DFT results

Calculations on tetragonal hafnia with DFT (PBE) (remark: doubtful: it includes the strain energy of another functional's geometry) yield a total energy with respect to the Pbca structure of 50.41 meV per atom.